Simulation summary

Calculations on Ni6AuZnN2 in Fm-3m with r2SCAN yield a first-neighbor distance r(Ni–N) of 1.88 Å, a first-neighbor distance r(Ni–Au) of 2.66 Å and a first-neighbor distance r(Ni–Zn) of 2.66 Å. With r2SCAN, we obtain for Sr₂Pt₄Sn₃As in No. 115 a first-neighbor distance r(Pt–As) of 2.63 Å, a first-neighbor distance r(Pt–Sn) of 2.63 Å and a first-neighbor distance r(Sr–Sn) of 3.46 Å.